ordered HfS$_{0.5}$Te$_{1.5}$ (space group C2/m), biaxially strained by +3% in the (100) plane by r2SCAN+D3(BJ) => elastic strain energy 15.38 meV per atom, direction-averaged in-plane stress σ$_{ip}$ (positive for tension) 2.779 GPa